* Cu₃Sn in Cmcm, #63: r2SCAN imaginary dielectric function ε2 (interband only) at 0.5 eV 70, imaginary dielectric function ε2 (interband only) at 0.75 eV 30, imaginary dielectric function ε2 (interband only) at 1 eV 14, imaginary dielectric function ε2 (interband only) at 1.25 eV 8.7, imaginary dielectric function ε2 (interband only) at 1.5 eV 8.8, imaginary dielectric function ε2 (interband only) at 2 eV 17
* half-Heusler NbCoSb: r2SCAN computed bandgap 0.00 eV
* Sr₂NbN₃ in Cmc2₁, #36: r2SCAN modulus of elasticity in shear 32.0 GPa, Young's modulus 85.7 GPa, Poisson's ratio ν 0.34, mass per unit volume 4.57 g/cc, bulk modulus of elasticity 86.1 GPa, universal elastic anisotropy (AU) 0.98
* La₂RhPt₇P in Amm2, #38: r2SCAN (remark: metallic, and in good metals electrons carry most of the heat) Pugh ratio (K/G) 2.73, compressional wave velocity 4.25 km s⁻¹, shear-wave speed cs 2.11 km s⁻¹, mean sound velocity vm 2.37 km s⁻¹, T_Debye 267 K, κ_min 0.68 W/m·K
* NbIrCuAl in F4̄3m, #216: r2SCAN Pugh ratio (K/G) 5.49, compressional wave velocity 4.99 km s⁻¹, shear-wave speed cs 1.91 km s⁻¹, mean sound velocity vm 2.16 km s⁻¹, T_Debye 264 K, κ_min 0.82 W/m·K
* Ca₅Au₂Zn in I4/mcm, #140: r2SCAN imaginary dielectric function ε2 (interband only) at 3 eV 1.5, imaginary dielectric function ε2 (interband only) at 5 eV 3.9
* Ba₃Pt₈Au in R3m, #160: r2SCAN mean atoms-in-molecules (AIM) basin volume for Ba 20.9 Å³, mean atoms-in-molecules (AIM) basin volume for Pt 19.8 Å³, mean atoms-in-molecules (AIM) basin volume for Au 21.6 Å³
* UOI₃ in C2/m, #12: r2SCAN+rVV10 mean atoms-in-molecules (AIM) charge on U 2.35 e, mean atoms-in-molecules (AIM) charge on O -1.18 e, mean atoms-in-molecules (AIM) charge on I -0.39 e